Computed values

AgCuIn2S4 (I-42m) | DFT-PBEsol | G_Hill 21.20 GPa | VRH-averaged elastic modulus E 57.79 GPa | C11 87.63 GPa | C12 64.35 GPa | C13 60.92 GPa | C33 84.57 GPa
trigonal ordered Mg0.25Zn0.75S0.875Se0.125 (P3m1, trigonal), Cl on the S site (Cl_S) (site 4 of 7), sublattice concentration 1/21 | DFT-r2SCAN | a 3.910 Å | lattice parameter c 25.47 Å | mean distance between the dopant and its 4 nearest neighbours 2.584 Å | lattice volume change on a per-atom basis 1.718 %
In3GaTe2Se2 (Pm) | DFT (LDA) (remark: doubtful: the gap is so narrow that the bands may be inverted) | m_e* 0.07 m0
rhombohedral VB3 (vanadium boride) (R-3m, rhombohedral), (11-20) facet, 7.3-Å-thick slab | r2SCAN+D3(BJ) | E_vac − E_F 4.87 eV
ZrTi2SnSe8 (C2/m), neutral Sn-on-Ti antisite, 36-atom cell | HSE12s | N(E) within ~0.4 eV of E_F 0.116 states/eV per atom
rhombohedral Sr2ScBiO6 (strontium scandium bismuth oxide) (R-3, rhombohedral), (11-20) facet, 8.7-Å-thick slab | DFT-r2SCAN | E_surf 1.23 J m⁻²
hexagonal La2PdCuGe2 (lanthanum palladium copper germanide) (P-6m2, hexagonal), (11-20) facet, 4.3-Å-thick slab | DFT-r2SCAN | E_surf 1.24 J m⁻²
trigonal GaAl2N3 (gallium aluminum nitride) (P31m, trigonal), (10-10) facet, 9.4-Å-thick slab | DFT-HSE06 | electron affinity 2.69 eV
L12 TiIr3 (Pm-3m), Nb substituting for Ti, 1 in 8 | vdW-DF-cx | N(E) within ~0.4 eV of E_F 0.685 states/eV per atom
trigonal ordered Cd0.5Hg0.5Se0.5Te0.5 (P3m1, trigonal) | PBE0-1/3 | computed largest energy gap near the Fermi level 1.226 eV | computed ε(lowest unoccupied) − ε(highest occupied) 1.226 eV
ThCr2Si2-type Co2SmSi2, (101) facet, 3.6-Å-thick slab | PBEsol+DMFT (remark: 4f levels left out) | computed VBM–CBM gap 0.00 eV
cubic ordered Fe3Si0.75Ge0.25 (Pm-3m, cubic) | TM | magnetization M 1.24 Bohr magnetons per atom
monoclinic ZnNaSO4F (C2/c, monoclinic), N on the O site (N_O) (site 2 of 2), sublattice concentration 1/16 | r2SCAN+D3(BJ) | computed largest energy gap near the Fermi level 3.320 eV | computed ε(lowest unoccupied) − ε(highest occupied) 1.356 eV
MgCu2-type Ni2Sc, Ti on the Sc site (Ti_Sc), sublattice concentration 1/8 | DFT-PBEsol | ΔE_sub 0.58 eV
Ca4Zn2N2BiSb (Pm) | rev-vdW-DF2 (remark: doubtful: the gap is so narrow that the bands may be crossed or inverted) | computed VBM–CBM gap 0.03 eV
PbO2 (C2/m), (001) surface, 8.4 Å film | DFT-HSE06 | electron affinity 7.29 eV
Sr2CaPd3Sb4 (C222), Li substituting for Pd (8-fold site), 1 in 9 | DFT-HSE06 | N(E) within ~0.4 eV of E_F 0.364 states/eV per atom
orthorhombic ordered GaP0.75As0.125Sb0.125 (Amm2, orthorhombic), neutral missing Ga atom (v_Ga) (next to 3 P and 1 Sb), 32 atoms/cell | DFT-HSE06 | computed largest energy gap near the Fermi level 0.799 eV | computed ε(lowest unoccupied) − ε(highest occupied) 0.000 eV
orthorhombic TiIrP (titanium iridium phosphide) (Pnma, orthorhombic), neutral Ti-on-Ir antisite defect (Ti_Ir), 24 atoms/cell | DFT-r2SCAN | mean outward displacement of first-shell atoms from the defect site -0.011 Å | largest displacement of a host atom 0.103 Å
α-cristobalite BeF2 (P41212, tetragonal), (001) facet, 5.0-Å-thick slab | DFT-PBEsol | electron affinity 2.22 eV
hexagonal Ca-Mg-Hf compound CaMg14Hf (P-6m2, hexagonal), neutral missing Mg atom (v_Mg) (next to 12 Mg), 32-atom host supercell, chemical potentials taken from the elemental phases | DFT-r2SCAN | formation enthalpy 0.91 eV
tetragonal Ni-Fe compound NiFe (I41/amd, tetragonal) | HSE12s | computed VBM–CBM gap 0.00 eV
rhombohedral PrAlH6 (praseodymium aluminum hydride) (R-3m, rhombohedral), (11-20) facet, 6.3-Å-thick slab | DFT-PBEsol | largest on-site spin moment 1.842 Bohr magnetons
cubic Li2O (lithium oxide) (Fm-3m, cubic), Re on the Li site (Re_Li), sublattice concentration 1/32 | SCAN+rVV10 | net spin magnetisation per cell 4 Bohr magnetons | largest on-site spin moment 2.829 Bohr magnetons
monoclinic CaWO4 (calcium tungsten oxide) (C2/c, monoclinic), neutral native W interstitial (W_i), 24-atom host supercell, chemical potentials taken from the elemental phases | DFT-r2SCAN (remark: doubtful) | formation enthalpy 4.41 eV
monoclinic BeCdHgTe3 (beryllium cadmium mercury telluride) (Cm, monoclinic) | HISS+SOC | computed VBM–CBM gap 1.57 eV
Ir2Ni (I4/mmm), (001) surface, 10.8 Å film | PET-OMat-S (machine-learned potential) | E_surf 2.88 J m⁻²
cubic Cs2NaTiBr6 (cesium sodium titanium bromide) (Fm-3m, cubic), (110) facet, 11.5-Å-thick slab | DFT (LDA) | N(E) within ~0.2 eV of E_F 0.740 states/eV per atom | spin polarization near the Fermi level 100 % | largest on-site spin moment 1.117 Bohr magnetons
scheelite-type MoEuO4, (001) facet, 8.6-Å-thick slab | DFT-HSE06 | magnetization M 1.17 Bohr magnetons per atom
tetragonal W-Rh compound WRh8 (I4/mmm, tetragonal), (100) facet, 8.1-Å-thick slab | GAM (remark: doubtful: it includes the strain energy of another functional's geometry) | E_surf 2.42 J m⁻²
hexagonal Ni2Ge (nickel germanide) (P63/mmc, hexagonal), As on the Ni site (As_Ni) (11-fold site), sublattice concentration 1/24 | DFT-r2SCAN (remark: doubtful: it includes the strain energy of another functional's geometry) | ΔE_sub 2.73 eV
monoclinic Co-Rh-Pt-Ni compound Co2Rh3PtNi2 (Cm, monoclinic) | DFT-HSE06 | N(E) within ~0.4 eV of E_F 0.410 states/eV per atom | spin polarization near the Fermi level -42.51 % | largest on-site spin moment 2.346 Bohr magnetons